crystal; symmetry; case; method; result
ZrTiSe2Te2; P2/m; -; DFT (LDA); atomic volume 24.7 A^3/atom
Zr2Ti3N5; Immm; (010) surface, 8.8 Å film; HISS; electron work function 2.23 eV